{"compound": "Ni2PCl", "space_group": "P-4m2", "method": "BLYP", "lowest optical phonon at the zone centre (negative if imaginary) [cm⁻¹]": 101.2}
{"compound": "VGaC2", "space_group": "R3m, no. 160", "system": "on the lattice of AlVC2", "method": "GGA-PBE", "lowest optical phonon at the zone centre (negative if imaginary) [cm⁻¹]": 154.1}
{"compound": "Si2GeSn", "space_group": "P3m1", "system": "at 1 GPa", "method": "GFN1-xTB (tight binding)", "lowest optical phonon at the zone centre (negative if imaginary) [cm⁻¹]": 38.86}
{"compound": "ordered Sn0.5Ge0.125Si0.375", "space_group": "R3m, no. 160", "method": "PET-OMat-S (machine-learned potential)", "lowest optical phonon at the zone centre (negative if imaginary) [cm⁻¹]": 23.25}